With r2SCAN+rVV10, we obtain for Ba₆NSe₂I₃ (space group C2/m) a field gradient Vzz (N) of 0.72 ×10²¹ V/m², a field gradient's asymmetry (N) of 0.33, a quadrupole coupling size (N) of 0.357 MHz, a highest NQR line (N) of 0.297 MHz, a field gradient Vzz (Se) of 0.90 ×10²¹ V/m² and a field gradient's asymmetry (Se) of 0.13.
Calculations on AgPtYLa (space group F4̄3m) with r2SCAN yield a shear modulus of 15.9 GPa, a Young's modulus of 44.8 GPa, a Poisson ratio of 0.41, a density of 9.14 g/cm³, a hydrostatic bulk modulus of 82.1 GPa and a universal anisotropy index of 1.1.
With r2SCAN, we obtain for NbRhGa (space group P-6m2) a mean Bader basin volume (Nb) of 13.9 Å³, a mean Bader basin volume (Rh) of 17.9 Å³ and a mean Bader basin volume (Ga) of 14.0 Å³.
With r2SCAN, we obtain for La₆CN₂F₃ (space group C2/m) a field gradient Vzz (C) of 0.44 ×10²¹ V/m², a field gradient's asymmetry (C) of 0.05, a field gradient Vzz (N) of -0.53 ×10²¹ V/m², a field gradient's asymmetry (N) of 0.88, a quadrupole coupling size (N) of 0.263 MHz and a highest NQR line (N) of 0.255 MHz.